Task: estimate the DFT (r2SCAN) result for CaLaY4 [C2/m].
Answer: elastic constant (C44) 21.3 GPa, elastic constant (C55) 18.3 GPa, elastic constant (C66) 21.4 GPa, elastic constant (C15) 3.6 GPa, elastic constant (C25) -5.6 GPa and elastic constant (C35) 1.6 GPa

Q: What does DFT (r2SCAN) give for EuHo2S4 [Pnma]?
A: The nearest neighbours (Ho–S) is 2.66 Å and the nearest neighbours (Eu–S) is 3.04 Å.

Q: What does DFT (r2SCAN) give for the 193Ir Mössbauer spectrum of Ac2Ir5B4 [Fmmm]?
A: The mean isomer shift against Ir metal is 0.18 mm/s.

Task: estimate the r²SCAN+U result for MnSnF4 [C2/c].
Answer: distance to the next valence band of its spin 0.20 eV